TiO<sub>2</sub> (titanium dioxide) (P4<sub>2</sub>/mnm), mode I cleavage on (110), rutile-type, interlayer spacing 0.71 Å at the cleavage plane, O as the top layer of each surface by r2SCAN => tensile stress across the cleavage plane when rigidly opened by 1.4 Å 9.67 GPa, tensile stress across the cleavage plane when rigidly opened by 1.9 Å 4.76 GPa, tensile stress across the cleavage plane when rigidly opened by 2.6 Å 1.84 GPa, tensile stress across the cleavage plane when rigidly opened by 3.6 Å 0.47 GPa
ZrC (zirconium carbide) (Fm-3m), mode I cleavage on (211), a cut that shares one atomic plane's atoms between the two sides, with C outermost on one side and Zr on the other by r2SCAN (remark: r2SCAN probably overstates the clean faces' magnetism; this cut was chosen for its relaxed work, and a flat one may break fewer bonds) => tensile stress across the cleavage plane when rigidly opened by 0.15 Å 24.0 GPa, tensile stress across the cleavage plane when rigidly opened by 0.3 Å 39.4 GPa, tensile stress across the cleavage plane when rigidly opened by 0.45 Å 48.3 GPa, tensile stress across the cleavage plane when rigidly opened by 0.6 Å 52.4 GPa, tensile stress across the cleavage plane when rigidly opened by 0.71 Å 53.2 GPa, tensile stress across the cleavage plane when rigidly opened by 0.8 Å 52.8 GPa
NiAl (nickel monoaluminide) (Pm-3m), mode I cleavage on (310), both surfaces Ni–Al terminated, initial interplanar distance 0.90 Å at the cleavage plane by r2SCAN (remark: r2SCAN probably overstates the clean faces' magnetism) => tensile stress across the cleavage plane when rigidly opened by 1.05 Å 25.2 GPa, tensile stress across the cleavage plane when rigidly opened by 1.4 Å 19.7 GPa, tensile stress across the cleavage plane when rigidly opened by 1.9 Å 12.3 GPa, tensile stress across the cleavage plane when rigidly opened by 2.6 Å 5.33 GPa, tensile stress across the cleavage plane when rigidly opened by 3.6 Å 1.76 GPa
Al<sub>2</sub>O<sub>3</sub> (alumina) (R-3c), mode I cleavage on (01-12), corundum structure, cleaved between layers 1.35 Å apart, both surfaces O-terminated by r2SCAN => tensile stress across the cleavage plane when rigidly opened by 0.15 Å 29.7 GPa, tensile stress across the cleavage plane when rigidly opened by 0.3 Å 41.2 GPa, tensile stress across the cleavage plane when rigidly opened by 0.41 Å 43.1 GPa, tensile stress across the cleavage plane when rigidly opened by 0.45 Å 42.9 GPa, tensile stress across the cleavage plane when rigidly opened by 0.6 Å 39.8 GPa, tensile stress across the cleavage plane when rigidly opened by 0.8 Å 32.8 GPa
MoSi2 (I4/mmm), cleavage on the (100) plane, C11b structure, cut between atomic planes 1.60 Å apart, with Mo and Si outermost on both sides by r2SCAN => tensile stress across the cleavage plane when rigidly opened by 0.15 Å 20.8 GPa, tensile stress across the cleavage plane when rigidly opened by 0.3 Å 33.6 GPa, tensile stress across the cleavage plane when rigidly opened by 0.45 Å 40.5 GPa, tensile stress across the cleavage plane when rigidly opened by 0.6 Å 42.8 GPa, tensile stress across the cleavage plane when rigidly opened by 0.8 Å 40.6 GPa, tensile stress across the cleavage plane when rigidly opened by 1.05 Å 32.3 GPa
Ru (ruthenium) (P6<sub>3</sub>/mmc), decohesion at a (0001) layer of phosphorus atoms substituting for ruthenium, P areal density 3.95 nm⁻², i.e. 1 per 4 in-plane primitive cells, uncharged cell, interlayer spacing 2.13 Å at the cut by r2SCAN => tensile stress across the cleavage plane when rigidly opened by 2.2 Å 6.08 GPa
WSi<sub>2</sub> (tungsten disilicide) (I4/mmm), mode I cleavage on (100), C11b structure, cleaved between layers 1.61 Å apart, both surfaces terminated by W and Si by r2SCAN => tensile stress across the cleavage plane when rigidly opened by 0.15 Å 21.9 GPa, tensile stress across the cleavage plane when rigidly opened by 0.3 Å 35.5 GPa, tensile stress across the cleavage plane when rigidly opened by 0.45 Å 42.8 GPa, tensile stress across the cleavage plane when rigidly opened by 0.6 Å 44.9 GPa, tensile stress across the cleavage plane when rigidly opened by 0.8 Å 42.1 GPa, tensile stress across the cleavage plane when rigidly opened by 1.05 Å 33.2 GPa
Al (aluminum) (Fm-3m), mode I cleavage on (310), bulk interplanar distance at the cut d = 0.63 Å by r2SCAN => tensile stress across the cleavage plane when rigidly opened by 1.4 Å 7.90 GPa, tensile stress across the cleavage plane when rigidly opened by 1.9 Å 5.18 GPa, tensile stress across the cleavage plane when rigidly opened by 2.6 Å 2.82 GPa, tensile stress across the cleavage plane when rigidly opened by 3.6 Å 1.00 GPa